With r²SCAN+rVV10, we obtain for NbV2 (#227) a formation energy per atom of -0.05 eV atom⁻¹.
With r²SCAN+rVV10, we obtain for K2BaMo2O8 (R3m) a net spin moment of 0.00 Bohr magnetons per atom.